amorphous InGaO_x (In/Ga = 1/5), O atom (bonded to 3 Ga at 1.85 to 1.90 Å) (the 2nd highest in coupling of 3 such), defect-free, melt-quenched sample 7 / r2SCAN with semicore states (remark: such values missed their lab check; a learned potential made the glass) / ¹⁷O quadrupole coupling constant (C_Q): 5.89 MHz
amorphous InGaO_x (In/Ga = 1/1), O atom (bonded to 2 In and 1 Ga; 3.89 Å from the defect) at an O vacancy (charge +2; the missing O was bonded to 1 In and 2 Ga; nearest metals Ga at 1.9 Å, Ga at 2.1 Å, In at 2.4 Å, In at 3.4 Å and In at 3.6 Å) / HSE06 on r2SCAN geometries (remark: such values missed their lab check; a learned potential made the glass; the sign means little, as η is near 1) / ¹⁷O quadrupole coupling constant (C_Q): 4.78 MHz
In-Ga-Zn oxide (amorphous, 4:1:1 metal atomic ratio), O atom (bonded to 2 In, 1 Ga and 1 Zn; 3.18 Å from the defect) at interstitial H (charge -1; as a hydroxyl; nearest metals In at 2.6 Å, In at 2.6 Å, In at 2.7 Å, Ga at 3.1 Å and In at 3.1 Å) / r²SCAN (remark: such values missed their lab check; a learned potential made the glass; metals trap two of the electrons, and in HSE06 such forms are almost never as stable as charge +1; includes a lasting rearrangement of the glass; the sign means little, as η is near 1) / ¹⁷O quadrupole coupling constant (C_Q): -2.19 MHz / EFG asymmetry parameter η: 0.94
amorphous Ga-Zn oxide (Ga:Zn = 2:1), O atom (bonded to 2 Ga and 1 Zn; 3.66 Å from the defect) at interstitial H (charge +1; as a hydroxyl; nearest metals Zn at 2.3 Å, Ga at 2.4 Å, Zn at 2.5 Å, Ga at 2.7 Å and Ga at 3.2 Å) / r²SCAN (remark: such values missed their lab check; a learned potential made the glass; includes a lasting rearrangement of the glass) / ¹⁷O quadrupole coupling constant (C_Q): 4.65 MHz / EFG asymmetry parameter η: 0.68